Calculated properties

## trigonal ordered Mg₀.₂₅Zn₀.₇₅S (P3m1, #156), +2% biaxial strain in the (0001) plane
GGA-PBEsol results
E_strained − E_unstrained: 6.290 meV/atom
average of the two in-plane principal stresses (tension taken as positive): 2.580 GPa

## orthorhombic Cd1 Pb3 Te4 (Imma, #74), -2.4% biaxial strain in the (100) plane, other dimensions held
LDA results
E_strained − E_unstrained: 17.30 meV/atom
average of the two in-plane principal stresses (tension taken as positive): -4.049 GPa

## trigonal ZnS (zinc sulfide) (P3m1, #156), -2.4% biaxial strain in the (0001) plane
PET-OMat-S (machine-learned potential) results
E_strained − E_unstrained: 11.16 meV/atom
average of the two in-plane principal stresses (tension taken as positive): -3.791 GPa

## tetragonal ordered Cd₀.₈Hg₀.₂Se (I4̄m2, #119), +3% biaxial strain in the (100) plane, other dimensions held
r²SCAN results
E_strained − E_unstrained: 16.59 meV/atom
average of the two in-plane principal stresses (tension taken as positive): 3.055 GPa

## hexagonal InTe (indium monotelluride) (P6̄m2, #187), +1.5% biaxial strain in the (0001) plane, other dimensions held
PET-OMat-S+D3(BJ) (machine-learned potential) results
E_strained − E_unstrained: 3.420 meV/atom
average of the two in-plane principal stresses (tension taken as positive): 0.990 GPa

## rock-salt lead selenide, -1% biaxial strain in the (001) plane
r²SCAN results
E_strained − E_unstrained: 2.859 meV/atom
average of the two in-plane principal stresses (tension taken as positive): -1.493 GPa

## rhombohedral Cu2 Ga1 O8 Sc3 (R3̄m, #166), +1.5% biaxial strain in the (11-20) plane
MACE-MPA-0 (machine-learned potential) results
E_strained − E_unstrained: 3.938 meV/atom
average of the two in-plane principal stresses (tension taken as positive): 3.535 GPa

## BaSnF4 (P4/nmm), +2% uniaxial strain along [110]
PET-OMat-S+D3(BJ) (machine-learned potential) results
E_strained − E_unstrained: 0.804 meV/atom
tension-positive uniaxial stress: 0.743 GPa

## rhombohedral C8 Pb1 Si7 (R3m, #160), -1% biaxial strain in the (0001) plane
GGA-PBEsol results
E_strained − E_unstrained: 3.769 meV/atom
average of the two in-plane principal stresses (tension taken as positive): -5.254 GPa

## MoS₂ (molybdenum disulfide), atomically thin sheet, +3% uniaxial strain along a shortest lattice vector, other dimensions held
HSE results
remark: doubtful: it includes the strain energy of another functional's geometry
E_strained − E_unstrained: 8.133 meV/atom

## 2H-tungsten diselenide (P6₃/mmc, #194), -1.2% biaxial strain in the (0001) plane
optB88-vdW results
E_strained − E_unstrained: 4.249 meV/atom
average of the two in-plane principal stresses (tension taken as positive): -2.683 GPa

## vacancy-ordered double perovskite Cs2SnCl6 (Fm-3m), +2.4% biaxial strain in the (001) plane, other dimensions held
vdW-DF-cx results
E_strained − E_unstrained: 2.985 meV/atom
average of the two in-plane principal stresses (tension taken as positive): 0.564 GPa

## tetragonal LuNi₂B₂C (lutetium nickel borocarbide) (I4/mmm, #139), -1% biaxial strain in the (110) plane
PET-OMat-S (machine-learned potential) results
E_strained − E_unstrained: 2.829 meV/atom
average of the two in-plane principal stresses (tension taken as positive): -4.339 GPa

## trigonal MgSnN₂ (magnesium tin nitride) (P3m1, #156), +0.8% biaxial strain in the (11-20) plane
WC results
E_strained − E_unstrained: 1.143 meV/atom
average of the two in-plane principal stresses (tension taken as positive): 1.591 GPa

## C1 Nb2 O2, atomically thin sheet, +1% biaxial strain in its plane
MACE-MPA-0 (machine-learned potential) results
E_strained − E_unstrained: 3.195 meV/atom
average in-plane stress (tensile positive): 2.916 N/m

## D022 tantalum trialuminide (I4/mmm, #139), +2% uniaxial strain along [110]
EAM (force field) results
E_strained − E_unstrained: 2.463 meV/atom
tension-positive uniaxial stress: 2.172 GPa

## CoPt2NiSi4 (Pm), +3% biaxial strain in the (001) plane
PET-OMat-S (machine-learned potential) results
E_strained − E_unstrained: 20.59 meV/atom
average of the two in-plane principal stresses (tension taken as positive): 7.719 GPa

## orthorhombic ordered Hf₀.₂₅Ti₁.₇₅N (Imm2, #44), +2.25% shear strain between [010] and [001]
GFN1-xTB (tight binding) results
E_strained − E_unstrained: -58.61 meV/atom
shear component of the stress tensor: -5.809 GPa

## monoclinic As8 Ge3 K4 Na4 Si1 (C2, #5), -3.6% biaxial strain in the (001) plane
PET-OMat-S (machine-learned potential) results
E_strained − E_unstrained: 8.271 meV/atom
average of the two in-plane principal stresses (tension taken as positive): -1.342 GPa

## monoclinic Ag1 Al3 Cu2 (P2/m, #10), +0.75% shear strain between [100] and [010]
PET-OMat-S (machine-learned potential) results
E_strained − E_unstrained: 0.082 meV/atom
shear component of the stress tensor: 0.264 GPa

## orthorhombic Cd2 Mg1 O4 Zn1 (Amm2, #38), -3.6% biaxial strain in the (001) plane, other dimensions held
MACE-MPA-0 (machine-learned potential) results
E_strained − E_unstrained: 26.82 meV/atom
average of the two in-plane principal stresses (tension taken as positive): -8.891 GPa

## MnP-type nickel germanide, +1% biaxial strain in the (001) plane
MACE-MPA-0 (machine-learned potential) results
E_strained − E_unstrained: 1.466 meV/atom
average of the two in-plane principal stresses (tension taken as positive): 1.688 GPa

## ordered PbS₀.₅Se₀.₅, atomically thin sheet, +4% uniaxial strain along a shortest lattice vector
MACE-MPA-0 (machine-learned potential) results
E_strained − E_unstrained: 6.355 meV/atom
σ_2D (uniaxial, tensile positive): 1.078 N/m

## NiFe (R-3m), +1.5% biaxial strain in the (0001) plane
EAM (force field) results
E_strained − E_unstrained: 4.948 meV/atom
average of the two in-plane principal stresses (tension taken as positive): 4.500 GPa

## CSi3 (P-4m2), +6.75% shear strain between [100] and [001]
GGA-PBEsol results
remark: doubtful: it includes the strain energy of another functional's geometry
E_strained − E_unstrained: 22.47 meV/atom

## Mo1 S1 Te1, atomically thin sheet, +1.5% biaxial strain in its plane
LDA results
E_strained − E_unstrained: 6.309 meV/atom
average in-plane stress (tensile positive): 2.070 N/m

## tetragonal In1 N4 Sc2 Y1 (I4̄m2, #119), -1.2% biaxial strain in the (110) plane
PET-OMat-S (machine-learned potential) results
E_strained − E_unstrained: 4.478 meV/atom
average of the two in-plane principal stresses (tension taken as positive): -4.681 GPa

## trigonal Cd1 S2 Se1 Zn2 (P3m1, #156), -1.2% biaxial strain in the (0001) plane
MACE-MPA-0+D3(BJ) (machine-learned potential) results
E_strained − E_unstrained: 2.189 meV/atom
average of the two in-plane principal stresses (tension taken as positive): -1.332 GPa

## Rb2MgZnF6 (P4/mmm), +1.5% biaxial strain in the (001) plane, other dimensions held
GGA-PBEsol results
E_strained − E_unstrained: 2.670 meV/atom
average of the two in-plane principal stresses (tension taken as positive): 2.434 GPa

## Cl2 Ni1 O8, atomically thin sheet, -0.5% biaxial strain in its plane
MACE-MPA-0 (machine-learned potential) results
E_strained − E_unstrained: 0.153 meV/atom
average in-plane stress (tensile positive): -0.266 N/m

## alpha-germanium telluride (R3m, #160), -2% biaxial strain in the (0001) plane
GGA-PBEsol results
E_strained − E_unstrained: 7.255 meV/atom
average of the two in-plane principal stresses (tension taken as positive): -2.183 GPa

## Ru4GeSi3 (R3), +2% biaxial strain in the (0001) plane
GGA-PBEsol results
E_strained − E_unstrained: 14.21 meV/atom
average of the two in-plane principal stresses (tension taken as positive): 8.339 GPa